Simulation summary

rhombohedral AgCu$_{3}$Ni$_{2}$Sn$_{2}$ intermetallic (No. 166), (11$\bar{2}$0) facet, d$_{slab}$ = 4.3 Å by DFT (LDA) => workfunction 4.75 eV